DFT results

With r2SCAN meta-GGA, we obtain for substitutional S on the O site (S_O) in RuO3 (P6322, No. 182) (1 in every 18 substituted) a substitution energy of 0.62 eV.

With PET-OMat-S (machine-learned potential), we obtain for Mn substituting for Ta in TaNbWMo (Cmm2) (1 in 9) a substitution energy of 0.20 eV.

With PET-MAD-S 1.6 (machine-learned potential), we obtain for substitutional Ag on the Au site (Ag_Au) in BaAu4Bi (F-43m, No. 216) (1 in every 16 substituted) a substitution energy of 0.11 eV.

With MACE-MPA-0 (machine-learned potential), we obtain for Pb substituting for Ge in CaB2GeO6 (R-3) (1 in 4) a substitution energy of 2.75 eV.

Calculations on substitutional Cd on the Hg site (Cd_Hg) (site 5 of 5) in ordered HgSe0.2Te0.8 (Cm, No. 8) (1 in every 15 substituted) with r²SCAN+SOC (remark: doubtful: it includes the strain energy of another functional's geometry) yield a substitution energy of -0.62 eV.

With PET-OMAD-S (machine-learned potential), we obtain for substitutional Nb on the Pt site (Nb_Pt) in PtTe (R-3m, No. 166) (1 in every 14 substituted) (remark: doubtful: it includes the strain energy of another functional's geometry) a substitution energy of 0.13 eV.

With GGA-PBEsol, we obtain for substitutional Mn on the Ir site (Mn_Ir) in La2IrPd (Fm-3m, No. 225) (1 in every 8 substituted) a substitution energy of 2.17 eV.

With r²SCAN+rVV10, we obtain for substitutional Os on the Fe site (Os_Fe) (site 2 of 4) in Fe13Ge3 (Pm-3m, No. 221) (1 in every 26 substituted) a substitution energy of 0.87 eV.

Calculations on substitutional Li on the Pd site (Li_Pd) in Ba4Pd3 (I-43d, No. 220) (1 in every 12 substituted) with optPBE-vdW (remark: doubtful: it includes the strain energy of another functional's geometry) yield a substitution energy of 1.75 eV.

Calculations on I substituting for Te (site 2 of 3) in Ti2Pt2Se5Te3 (P3m1) (1 in 9) with MACE-MPA-0 (machine-learned potential) (remark: doubtful: it includes the strain energy of another functional's geometry) yield a substitution energy of 0.53 eV.

Calculations on substitutional Cl on the F site (Cl_F) (2-fold site) in SrYF5 (C2/c, No. 15) (1 in every 20 substituted) with r2SCAN meta-GGA yield a substitution energy of 2.95 eV.

With MACE-MPA-0+D3(BJ) (machine-learned potential), we obtain for substitutional Cu on the Ti site (Cu_Ti) in cubic SrTiO3 (Pm-3m, No. 221) (1 in every 7 substituted) a substitution energy of 9.51 eV.

With optB88-vdW, we obtain for Sn substituting for Al (9-fold site) in PdAl3 (Pnma) (1 in 24) (remark: doubtful: it includes the strain energy of another functional's geometry) a substitution energy of 0.73 eV.

Calculations on substitutional Y on the Zr site (Y_Zr) (site 4 of 4) in Sr4Zr4O11 (P1, No. 1) (1 in every 8 substituted) with BLYP (remark: doubtful: it includes the strain energy of another functional's geometry) yield a substitution energy of -0.56 eV.

With PET-OMat-S (machine-learned potential), we obtain for substitutional Ga on the Si site (Ga_Si) in WMn2Si (P4/mmm, No. 123) (1 in every 8 substituted) a substitution energy of 0.78 eV.

Calculations on substitutional Cl on the F site (Cl_F) (site 4 of 6) in MgBi2F12 (P-1, No. 2) (1 in every 24 substituted) with PBEsol+D3 (remark: doubtful: it includes the strain energy of another functional's geometry) yield a substitution energy of 2.15 eV.

With r2SCAN meta-GGA, we obtain for substitutional Zr on the Bi site (Zr_Bi) in BiGaO3 (Pcca, No. 54) (1 in every 8 substituted) a substitution energy of -4.37 eV.

With GGA-PBEsol, we obtain for substitutional O on the N site (O_N) in HfZrN (P3m1, No. 156) (1 in every 9 substituted) a substitution energy of -1.48 eV.

Calculations on Ta substituting for Nb in a sheet of NbSn3S8 (1 in 4) with GGA-PBEsol yield a substitution energy of -0.21 eV.

With DFT-LDA, we obtain for substitutional Y on the Ti site (Y_Ti) in cubic Ti2C (1 in every 32 substituted) (remark: doubtful: it includes the strain energy of another functional's geometry) a substitution energy of 1.62 eV.

With r2SCAN meta-GGA, we obtain for Si substituting for O (next to 1 Ir) in Ba2IrO4 (I4/mmm) (1 in 20) a substitution energy of 6.73 eV.

With GGA-PBEsol, we obtain for substitutional Hg on the Al site (Hg_Al) (next to 3 Al and 5 Au) in Sr2Au5Al5 (Pmmm, No. 47) (1 in every 10 substituted) a substitution energy of 0.52 eV.

Calculations on substitutional Nb on the vanadium site (Nb_V) in TiVMo6 (P4/mmm, No. 123) (1 in every 4 substituted) with r2SCAN meta-GGA yield a substitution energy of 0.11 eV.

With r2SCAN meta-GGA, we obtain for substitutional Ni on the Co site (Ni_Co) in Co2ZnGe (P4/mmm, No. 123) (1 in every 16 substituted) a substitution energy of -0.96 eV.

With HSE06 hybrid DFT, we obtain for substitutional Ag on the Cu site (Ag_Cu) in SrCu2Si2 (I4/mmm, No. 139) (1 in every 10 substituted) a substitution energy of 0.29 eV.

Calculations on S substituting for N (site 3 of 3) in B3N2P (C222) (1 in 8) with GGA-PBEsol yield a substitution energy of 3.52 eV.

With r²SCAN+SOC, we obtain for substitutional Ag on the Au site (Ag_Au) in PtAuGa2 (P-3m1, No. 164) (1 in every 9 substituted) (remark: doubtful: it includes the strain energy of another functional's geometry) a substitution energy of 0.61 eV.

Calculations on substitutional Ca on the Np site (Ca_Np) in NpSn3 (P4/mmm, No. 123) (1 in every 8 substituted) with rVV10 yield a substitution energy of -0.50 eV.

With PET-OMat-S (machine-learned potential), we obtain for substitutional Mg on the In site (Mg_In) in Ba2In2O5 (C2/m, No. 12) (1 in every 8 substituted) a substitution energy of -0.81 eV.

Calculations on substitutional Rh on the Cu site (Rh_Cu) in 3R delafossite YCuO2 (1 in every 7 substituted) with r2SCAN meta-GGA yield a substitution energy of 1.85 eV.

With GGA-PBEsol, we obtain for Ti substituting for Y in LaY2Ni4Zn2 (C2/m) (1 in 8) a substitution energy of 0.92 eV.

With N12, we obtain for substitutional Fe on the Ti site (Fe_Ti) in 1T-TiSe2 (1 in every 9 substituted) (remark: doubtful: it includes the strain energy of another functional's geometry) a substitution energy of 2.68 eV.